Simulation summary

compound; system; theory; remark; relative energy of the final state (zero = neutral passivated site alone + HCl gas) [eV]
Ge dangling bond with two Ge and one O back bonds near the Ge(001)/GeO₂ interface; 0.9 Å into the Ge from interface 1, total charge 0, reaction: among the atoms of Ge-H + HCl, a step that breaks Ge-H and O-H and forms Ge-Cl and H-H; DFT-r2SCAN; "one path at one site in one model; the products have a lower arrangement; not checked against measurements"; 1.31